Computed values

At the HSE06 level, a neutral vacancy on the Al sublattice (V_Al) (site 2 of 6) in rhombohedral Al6BP7 [R3m] (vs. pure elements, 42 atoms/cell) (remark: doubtful: it includes the strain energy of another functional's geometry) shows a ΔEf of 6.0 eV.